Computed values

formula	symmetry	case	method	remark	result
Na2SrO2	P-3m1	(11-20) surface, 9.4 Å film	HISS+SOC	-	IP 4.73 eV
Al2 Ba1 Ge2 La1	P-3m1, No. 164	-	DFT-HSE06	doubtful: it includes the strain energy of another functional's geometry	formation energy -0.65 eV/atom
double perovskite NaLa2RuO6	-	Ca_Na, 1 in 4	DFT-r2SCAN	not the ground state	net spin magnetization integrated over the cell 11 Bohr magnetons; largest local spin magnetic moment μ_spin 1.708 Bohr magnetons
Pd2 Sn1 Ti2(10-11)	R-3m, No. 166	11.1 Å film	DFT-PBEsol	-	net magnetization 0.23 μB/atom
Ba2Nb5O9	P4/mmm	Au substituting for Nb (5-fold site), 1 in 10	v2-sregTM	-	DOS within ~0.4 eV of EF 0.137 states/eV per atom
Cu2 Ge1 S3(010)	Fdd2, No. 43	16.7 Å film	DFT-PBEsol	-	E_vac − E_CBM 4.75 eV
Hf1 Ni3 Zn2(10-10)	P-3m1, No. 164	10.8 Å film	optPBE-vdW	doubtful: it includes the strain energy of another functional's geometry	surface energy 1.88 J/m2
Br1 Cd1 Sb1 Sr1	C2/m, No. 12	-	PET-MAD-S 1.6 (machine-learned potential)	-	cell volume per atom 32.7 Å³/atom
Al2 As4 B1 Ga1	R3m, No. 160	V_Al⁰ (site 1 of 2), 32-atom cell	PBEsol+SOC	-	largest local spin magnetic moment μ_spin 0.268 Bohr magnetons; magnitude of the largest atomic orbital magnetic moment 0.003 Bohr magnetons
Hf2S3Se	-	neutral Hf vacancy (next to 3 S and 3 Se) in a sheet, 36-atom cell	HSEsol	doubtful	net spin magnetization integrated over the cell 1.999 Bohr magnetons
ZrAuAl2	Cmcm	(100) surface, 10.2 Å film	DFT-HSE06	-	computed band gap 0.00 eV
MgVO3	Cmcm	Ge substituting for Mg, 1 in 8	DFT-r2SCAN	-	lattice constant a 5.269 Å; b lattice parameter 10.12 Å; lattice parameter c 5.213 Å; average bond length at the dopant site (5 nearest neighbors) 2.200 Å; ΔV/V (per-atom volumes) -0.017 %